r²SCAN shifted to the HSE06 gap gives cubic CaMoO₆RaSr [F4̄3m] a direct absorption onset at α = 10 μm⁻¹ of 3.99 eV, a direct-transition absorption coefficient α(589 nm) of 0.00 per μm and an ideal solar cell efficiency for a 0.5 μm thick absorber with direct absorption only of 0.4 %.